Within HSE, the (110) surface of Hf2ZrNi in P4/mmm (8.9 Å film) is found to have a DOS within ~0.2 eV of E$_{F}$ of 0.702 states/eV per atom.

AgNbSe3 in Cmcm was studied in DFT-LDA (remark: doubtful: it includes the strain energy of another functional's geometry), where its heat of formation equals -0.55 eV atom⁻¹.